Computed values

| crystal | space group | system | method | remark | substitution energy [eV] |
|---|---|---|---|---|---|
| Si | P222₁, No. 17 | substitutional As (AsSi) (site 7 of 7), 1/36 substitution | PET-MAD-S 1.6 (machine-learned potential) | - | 0.05 |
| HgZn3Te4 | Pmn21 | Bi substituting for Hg, 1 in 4 | PBEsol | - | 1.43 |
| Mg2Ni3As | R-3m | Zn substituting for Ni, 1 in 12 | AM05 | doubtful: it includes the strain energy of another functional's geometry | 0.59 |
| Nb-Pd-Zn compound NbPd₁₄Zn | P4/mmm, No. 123 | Li at the Pd position (LiPd) (site 1 of 5), 1/28 substitution | MACE-MPA-0 (machine-learned potential) | - | -1.06 |